Simulation summary

Fr2NaRuF6 (Fm-3m); DFT (r2SCAN); number of 4d electrons per ruthenium atom in filled states 6.1; occupied Ru 4d band center relative to the valence band maximum -2.25 eV; number of 2p electrons per fluorine atom in filled states 5.7; occupied F 2p band center relative to the valence band maximum -4.93 eV
CaPdAg2 (Cmcm); DFT (r2SCAN); reflectance trough wavelength 460 nm; reflectivity at the dip wavelength 44 %
K4Ru(NO2)6 (R-3); r2SCAN shifted to the HSE06 gap; optical absorption edge at 1 μm⁻¹ (direct transitions only) 4.06 eV; calculated excess of the optical onset over the energy gap 0.00 eV; optical absorption edge at 10 μm⁻¹ (direct transitions only) 4.08 eV; absorption coefficient at 589 nm from direct transitions 0.00 per μm; photovoltaic efficiency limit of a 0.5 μm film from direct optical transitions 0.0 %
Cs2PuI6 (Fm-3m); r2SCAN+U; net magnetization 0.00 μB/atom